Simulation summary

r2SCAN gives a Ga atom (bonded to 5 O at 1.89 to 2.06 Å) in a-InGaZnO4 model prepared by cooling at 270 K/ps (defect-free, melt-quenched sample 2) (remark: such values missed their lab check; a learned potential made the glass) a quadrupole coupling C_Q of ⁷¹Ga of -20.8 MHz and a field-gradient asymmetry η of 0.46.

r²SCAN on r²SCAN+rVV10 geometries predicts that the adsorbed product of the step O-H* + Si2Cl6 → O-Si(SiCl3)Cl2* + HCl (SiCl3 = trichlorosilyl) on amorphous SiO2 with 4.1 OH groups/nm² (adsorbate coverage of 0.69 per nm²) (remark: one small patch, and a learned potential made the glass; the surface is metastable, as it has a lower form; the product may have lower forms) has a shift of the vacuum level by the adsorbate (relative to the adsorbate-free surface) of 0.16 eV.